Computed values

| Formula | Space group | System | Theory | Remark | IP [eV] | observed |
|---|---|---|---|---|---|---|
| W4SeS7 | - | neutral S monovacancy (VS) (site 2 of 3) in a sheet, cell size N_atoms = 36 | DFT (PBE) | doubtful | 5.57 | - |
| GaBAs2(11-20) slab | R3m | 3.7 Å slab | DFT (PBEsol) | - | 5.52 | - |
| β-cristobalite SiO2(110) slab | I-42d | 5.3 Å slab | PBE0@PBE | - | 9.14 | SiO2 (amorphous): ionisation energy 9.4 eV |
| mercury telluride (HgTe) | - | (110) thin film, ~7 Å thick, outermost Te replaced by Se | DFT (PBEsol) | - | 5.43 | - |
| hafnium zirconium sulfide (Hf2ZrS6) | C2/m | 2D sheet, 2 ML | DFT (PBEsol) | - | 6.33 | - |
| zinc-blende SiSn(110) slab | - | 10.7 Å film with H-terminated surfaces | DFT (PBE) | - | 4.56 | - |
| 1T-PtSe2 | P-3m1 | sheet, 1 layer | optB88-vdW | - | 5.91 | - |
| 4H-Ge(0001) slab | - | 19.7 Å film with H-terminated surfaces | hybrid DFT (HSE06) | - | 4.60 | - |